The ligand transfer F* + Hacac → acac* + HF, which hands acac to a top Sn atom (originally bonded to 5 O and 1 F) on fluorinated (110) surface of rutile SnO2 bearing 9.3 F atoms per nm² (surface unit cell of 1.29 nm²) was studied in rev-vdW-DF2//r2SCAN+rVV10 (remark: not checked against measurements; sensitive to the slab's thickness), where its ΔE_rxn (separated reactants → separated products, lowest-energy surface configuration found) equals 0.17 eV. Within optB88-vdW//rev-vdW-DF2, the reaction CH3OH* → CH3O* + H* on Ir(211) precovered with 1.6 hfac per nm² (1.82 nm² cell, hfac: hexafluoroacetylacetonate) (remark: not checked against measurements) is found to have a ΔE_rxn (species adsorbed separately) of -0.26 eV.